1. 4H-SiC, Mo at the Si position, 4H, Si(k) site, charge state +1, 1 unpaired electron: GGA-PBEsol (remark: rough, as its electronic state depends on the k-points; the force constants are rough; sensitive to a small gap between the defect's levels) stretching force constant between Mo and C (the nearest C) 14.5 eV/Å², stretching force constant between Mo and C (the 2nd to 3rd nearest C) 13.6 eV/Å², stretching force constant between Mo and C (the 4th nearest C) 12.2 eV/Å²